Calculations on Ni on Zn's site in wurtzite ZnO in P63mc (charge +1, spin 3/2, about C3v symmetry, nucleus: Zn with 4 O at 1.95 to 2.03 Å, 3.25 Å from the atom with the most spin, mean of 6 alike) with DD-PBE0 on HSE06 geometries yield a ⁶⁷Zn quadrupolar coupling constant CQ of 11.4 MHz and a N↑ − N↓ in the atom's Voronoi cell of 0.004 electrons.